| compound | symmetry | theory | result |
|---|---|---|---|
| Cl2 Eu7 F12 | P-6 | DFT (r2SCAN) | electron mass m* in the basal (ab) plane 0.67 mₑ; electron effective mass along the c axis 0.52 mₑ |
| AgMg2InSe4 | I-42m | r2SCAN+rVV10 | electron mass m* in the basal (ab) plane 0.17 mₑ; electron effective mass along the c axis 0.19 mₑ |
| Cr1 Na1 O8 S2 | C2/m | r2SCAN+U | electron m* (∥ b) 4.7 mₑ; electron effective mass at 3° from the a axis 49 mₑ |
| Na1 Nb1 S1 Se1 | P6$_3$mc | DFT (r2SCAN) | electron mass m* in the basal (ab) plane 0.80 mₑ; electron effective mass along the c axis 0.45 mₑ |